Computed values

[r2SCAN] Hf5Zr2Co2Pd in P4/mbm: mean Bader charge (Hf) = 0.94 e, mean Bader charge (Zr) = 0.78 e, mean Bader charge (Co) = -2.17 e, mean Bader charge (Pd) = -1.90 e
[r2SCAN+rVV10 shifted to the HSE06 gap] BaCaSe2 in R-3m: refractive index at long wavelengths = 2.23, electronic permittivity = 4.99, refractive index at 589 nm = 2.36, birefringence at long wavelengths = 0.015, birefringence at 589 nm = 0.024, Abbe number = 13